DFT (r2SCAN) predicts that IrPd2Zn8 intermetallic (Immm) has a mean Bader basin volume (Ir) of 20.4 Å³, a mean Bader basin volume (Pd) of 18.0 Å³ and a mean Bader basin volume (Zn) of 12.6 Å³.
DFT (r2SCAN) gives Sr11Ca3 intermetallic (Immm) a mean Bader basin volume (Sr) of 50.8 Å³ and a mean Bader basin volume (Ca) of 68.2 Å³.
DFT (r2SCAN) gives Sc2CoAgSn2 intermetallic (P3m1) a mean Bader basin volume (Sc) of 12.2 Å³, a mean Bader basin volume (Co) of 18.5 Å³, a mean Bader basin volume (Ag) of 23.1 Å³ and a mean Bader basin volume (Sn) of 27.2 Å³.
r2SCAN+rVV10 gives Rb2NaCmBr6 (Fm-3m) a mean Bader basin volume (Rb) of 33.6 Å³, a mean Bader basin volume (Na) of 8.6 Å³, a mean Bader basin volume (Cm) of 19.4 Å³ and a mean Bader basin volume (Br) of 43.2 Å³.
r2SCAN+rVV10 predicts that KSmS2 (potassium samarium sulfide) (R-3m) has a mean Bader basin volume (K) of 20.8 Å³, a mean Bader basin volume (Sm) of 17.9 Å³ and a mean Bader basin volume (S) of 33.9 Å³.
DFT (r2SCAN) predicts that ScTiB3 (scandium titanium boride) (Cmcm) has a mean Bader basin volume (Sc) of 9.0 Å³, a mean Bader basin volume (Ti) of 10.0 Å³ and a mean Bader basin volume (B) of 10.7 Å³.
r2SCAN+rVV10 predicts that C30H30O4 (P-1) has a mean Bader basin volume (C) of 9.7 Å³, a mean Bader basin volume (H) of 6.3 Å³ and a mean Bader basin volume (O) of 17.2 Å³.
DFT (r2SCAN) gives CrPd15Zn4 intermetallic (P4/mmm) a mean Bader basin volume (Cr) of 10.6 Å³, a mean Bader basin volume (Pd) of 15.7 Å³ and a mean Bader basin volume (Zn) of 11.2 Å³.
DFT (r2SCAN) gives Zr2IrGa intermetallic (P2_1/m) a mean Bader basin volume (Zr) of 14.5 Å³, a mean Bader basin volume (Ir) of 27.0 Å³ and a mean Bader basin volume (Ga) of 20.4 Å³.
r2SCAN+U+rVV10 predicts that FrNiCl3 (francium nickel chloride) (P6_3/mmc) has a mean Bader basin volume (Fr) of 39.8 Å³, a mean Bader basin volume (Ni) of 10.0 Å³ and a mean Bader basin volume (Cl) of 28.2 Å³.
DFT (r2SCAN) gives As3 Si1 Zr2 (P-4m2) a mean Bader basin volume (Zr) of 13.6 Å³, a mean Bader basin volume (Si) of 17.2 Å³ and a mean Bader basin volume (As) of 22.3 Å³.
DFT (r2SCAN) gives Sc3RhGa5 intermetallic (P-62m) a mean Bader basin volume (Sc) of 11.7 Å³, a mean Bader basin volume (Rh) of 21.8 Å³ and a mean Bader basin volume (Ga) of 19.7 Å³.
DFT (r2SCAN) gives LaPtCuGa2 intermetallic (P4/nmm) a mean Bader basin volume (La) of 21.4 Å³, a mean Bader basin volume (Pt) of 22.1 Å³, a mean Bader basin volume (Cu) of 16.9 Å³ and a mean Bader basin volume (Ga) of 16.3 Å³.
r2SCAN+rVV10 predicts that K3Au3Sb2 (potassium gold antimonide) (R-3m) has a mean Bader basin volume (K) of 22.1 Å³, a mean Bader basin volume (Au) of 28.9 Å³ and a mean Bader basin volume (Sb) of 41.3 Å³.
DFT (r2SCAN) gives Ba2MnPt4Ga3 intermetallic (P-4m2) a mean Bader basin volume (Ba) of 24.0 Å³, a mean Bader basin volume (Mn) of 13.9 Å³, a mean Bader basin volume (Pt) of 25.9 Å³ and a mean Bader basin volume (Ga) of 15.2 Å³.
DFT (r2SCAN) predicts that Sc2TiRu5Si2 (P4/mbm) has a mean Bader basin volume (Sc) of 10.4 Å³, a mean Bader basin volume (Ti) of 9.5 Å³, a mean Bader basin volume (Ru) of 19.9 Å³ and a mean Bader basin volume (Si) of 9.9 Å³.
DFT (r2SCAN) predicts that Sc3Au4Si2 (C2/m) has a mean Bader basin volume (Sc) of 11.0 Å³, a mean Bader basin volume (Au) of 24.5 Å³ and a mean Bader basin volume (Si) of 16.2 Å³.
r2SCAN+rVV10 gives BaVTe3 (barium vanadium telluride) (Cmc2_1) a mean Bader basin volume (Ba) of 28.9 Å³, a mean Bader basin volume (V) of 11.6 Å³ and a mean Bader basin volume (Te) of 38.0 Å³.
r2SCAN+U+rVV10 gives Cl4 K1 Mo1 O1 (P2_1/c) a mean Bader basin volume (K) of 21.2 Å³, a mean Bader basin volume (Mo) of 11.7 Å³, a mean Bader basin volume (O) of 17.6 Å³ and a mean Bader basin volume (Cl) of 29.4 Å³.
r2SCAN+rVV10 gives AuGaSe2 (gold gallium selenide) (Cc) a mean Bader basin volume (Au) of 25.2 Å³, a mean Bader basin volume (Ga) of 14.0 Å³ and a mean Bader basin volume (Se) of 27.9 Å³.
r2SCAN+rVV10 gives C10H16Cl3N5Os (C2/c) a mean Bader basin volume (Os) of 12.5 Å³, a mean Bader basin volume (C) of 9.9 Å³, a mean Bader basin volume (N) of 12.4 Å³, a mean Bader basin volume (H) of 6.0 Å³ and a mean Bader basin volume (Cl) of 29.4 Å³.
r2SCAN+U gives CuMnSbO6 (P42nm) a mean Bader basin volume (Cu) of 7.5 Å³, a mean Bader basin volume (Mn) of 6.7 Å³, a mean Bader basin volume (Sb) of 8.8 Å³ and a mean Bader basin volume (O) of 11.4 Å³.
r2SCAN+rVV10 gives CsLu5Se8 (cesium lutetium selenide) (C2/m) a mean Bader basin volume (Cs) of 39.0 Å³, a mean Bader basin volume (Lu) of 14.5 Å³ and a mean Bader basin volume (Se) of 35.5 Å³.
DFT (r2SCAN) gives TiPdCuAl (F-43m) a mean Bader basin volume (Ti) of 9.9 Å³, a mean Bader basin volume (Pd) of 22.5 Å³, a mean Bader basin volume (Cu) of 15.8 Å³ and a mean Bader basin volume (Al) of 8.7 Å³.
DFT (r2SCAN) predicts that Ca3SeS2 (P-3m1) has a mean Bader basin volume (Ca) of 13.5 Å³, a mean Bader basin volume (Se) of 36.8 Å³ and a mean Bader basin volume (S) of 33.6 Å³.
DFT (r2SCAN) gives SrCu2 intermetallic (I4_1/amd) a mean Bader basin volume (Sr) of 19.8 Å³ and a mean Bader basin volume (Cu) of 23.1 Å³.
DFT (r2SCAN) predicts that HfGa intermetallic (Pbcm) has a mean Bader basin volume (Hf) of 16.0 Å³ and a mean Bader basin volume (Ga) of 20.6 Å³.
DFT (r2SCAN) gives MgRuGa intermetallic (Amm2) a mean Bader basin volume (Mg) of 5.5 Å³, a mean Bader basin volume (Ru) of 22.9 Å³ and a mean Bader basin volume (Ga) of 16.7 Å³.
DFT (r2SCAN) gives D022-MgAl3 (I4/mmm) a mean Bader basin volume (Mg) of 5.9 Å³ and a mean Bader basin volume (Al) of 21.1 Å³.
r2SCAN+U gives NiFe(PO4)2 (R3) a mean Bader basin volume (Ni) of 9.3 Å³, a mean Bader basin volume (Fe) of 7.5 Å³, a mean Bader basin volume (P) of 2.8 Å³ and a mean Bader basin volume (O) of 14.8 Å³.
DFT (r2SCAN) gives O5 Sr1 Te2 (P2_1/c) a mean Bader basin volume (Sr) of 17.3 Å³, a mean Bader basin volume (Te) of 22.1 Å³ and a mean Bader basin volume (O) of 17.4 Å³.
DFT (r2SCAN) gives Mg2Ru2In intermetallic (Cmmm) a mean Bader basin volume (Mg) of 6.7 Å³, a mean Bader basin volume (Ru) of 26.4 Å³ and a mean Bader basin volume (In) of 25.1 Å³.